DFT results

At the HSE level, monoclinic ordered CdSe0.375Te0.625 (Pm) (Pm ordering, 33% unlike pairs) (remark: doubtful: it includes the strain energy of another functional's geometry) shows an energy relative to the Pm ordering with 46% unlike pairs of -0.525 meV per atom.
According to TPSS, triclinic Cd4S2TeSe (P1) (remark: doubtful: it includes the strain energy of another functional's geometry) has an energy relative to the Pm ordering with 46% unlike pairs of 4.029 meV per atom.
According to GGA-PBEsol, CaCd2ZnO4 (Pm) (Pm order with 62% unlike pairs) (remark: doubtful: it includes the strain energy of another functional's geometry) has an energy relative to the Pm ordering with 46% unlike pairs of 2.061 meV per atom.
According to DFT-LDA, Mg3Zn5O8 (Pm) (Pm order with 42% unlike pairs) has an energy relative to the Pm ordering with 46% unlike pairs of 0.667 meV per atom.
According to GGA-PBEsol, In8P3As5 (Pm) (Pm order with 54% unlike pairs) has an energy relative to the Pm ordering with 46% unlike pairs of -0.599 meV per atom.
At the r2SCAN+D3(BJ)-ATM level, monoclinic Mg2CdZnTe4 (Pm) (Pm ordering, 62% unlike pairs) (remark: doubtful: it includes the strain energy of another functional's geometry) shows an energy relative to the Pm ordering with 46% unlike pairs of 2.087 meV per atom.
According to DFT-LDA, Al4AsPSb2 (P1) (remark: doubtful: it includes the strain energy of another functional's geometry) has an energy relative to the Pm ordering with 46% unlike pairs of 5.014 meV per atom.
At the HSEsol level, monoclinic Cd4AsPCl2 (Pm) (Pm ordering, 62% unlike pairs) (remark: doubtful: it includes the strain energy of another functional's geometry) shows an energy relative to the Pm ordering with 46% unlike pairs of -99.98 meV per atom.
At the GGA-PBEsol level, Hg4SeTe2S (Aem2) shows an energy relative to the Pm ordering with 46% unlike pairs of -0.718 meV per atom.